DFT results

formula	system	method	remark	mean H-O ICOHP (added H bonded to 1 O) [eV]	mean H-O bond order ICOBI (added H bonded to 1 O)
initially bare anatase TiO2(001), after adsorbing 3.1 HBr per nm²	1.28 nm² cell	r2SCAN+rVV10	a rebuilt layer, which a real surface needn't reach; from a provisional projection; the starting surface has a lower form	-9.03	0.71
initially clean rutile SnO<sub>2</sub>(110) slab after H adsorption to 9.3 H per nm²	1.29 nm² cell	r2SCAN+rVV10	a rebuilt layer, which a real surface needn't reach; from a provisional projection; sensitive to the slab's thickness	-9.21	0.78
a rearranged form of fluorinated hexagonal La2O3(0001), with F, after adsorbing 3.3 HF per nm²	1.20 nm² cell	r2SCAN+rVV10	a rebuilt layer, which a real surface needn't reach; from a provisional projection	-9.39	0.81